Calculated properties

With r²SCAN+rVV10 shifted to the HSE06 gap, we obtain for CsBi$_2$Br$_7$ in P$\bar{1}$ a n(0) of 2.16, an ε$_{inf}$ of 4.65, a refractive index at a wavelength of 589 nm of 2.27, a birefringence Δn at long wavelengths of 0.031, a birefringence at 589 nm of 0.033 and an Abbe no. of 13.

Calculations on TmPtGe in Pnma with r2SCAN yield a formation energy of -1.24 eV atom⁻¹.

Calculations on Mn3Nb(PO4)4 in P1 with r²SCAN+U yield an average volume per atom of 12.3 A^3/atom.

Calculations on Rb$_3$BiPa$_2$O$_9$ in P$\bar{3}$m1 with r2SCAN yield a splitting of the top two valence bands of 0.00 eV.

Calculations on La$_2$AgCuO$_2$S$_2$ in P$\bar{4}$m2 with r2SCAN yield a calculated density of 6.32 g/cm3.

With r²SCAN+rVV10, we obtain for C$_{12}$H$_{14}$I$_2$N$_2$ in P2$_1$/c an average QTAIM atomic volume of C of 10.3 Å^3, an average QTAIM atomic volume of H of 5.9 Å^3, an average QTAIM atomic volume of N of 11.0 Å^3 and an average QTAIM atomic volume of I of 55.6 Å^3.

With r2SCAN, we obtain for TiNbGe$_2$As$_2$ in P4mm a Re ε$_r$ at 633 nm wavelength of 20 and an imaginary part of the dielectric function at 633 nm of 19.

With r2SCAN, we obtain for Sc$_4$Ni$_2$Ru in R$\bar{3}$m a shear modulus G of 45.9 GPa, an E-modulus of 119 GPa, a Poisson ratio (ν) of 0.30, a calculated density of 5.33 g/cm3, a bulk modulus of 96.7 GPa and a universal anisotropy index A^U of 1.0.